Mo(110) with adsorbed CCHCO / rev-vdW-DF2 / nearest-neighbour C_ads–Mo_surf distance 2.08 Å / nearest-neighbour O_ads–Mo_surf distance 2.10 Å / d_max(C-C) within the adsorbate 1.46 Å / d_C–H of the adsorbed species 1.10 Å / d_C–O of the adsorbed species 1.38 Å